DFT results

Compound & System & Theory & Remark & Ir 4f7/2 core-level binding energy (CLBE, Fermi-level reference, aligned to one measured peak) [eV] & Binding energy offset of the iridium 4f7/2 photoemission peak from the substrate's own peak [eV] \\
\hline
bare Ir(111) & surface Ir atom (bonded to 9 Ir, and to W of the adsorbate; level with the adsorbate-free surface's top heavy atom; one of 3 alike) beside the adsorbed product of the step W(CO)5* → W(CO)4* + CO* (earlier: W(CO)6 dissociates at its bond to CO), coverage 0.98 per nm² & PBEsol ΔSCF on r2SCAN+rVV10 geometries & its lab check passed, but had no case like this; the product may have lower forms & 60.50 & -0.31 \\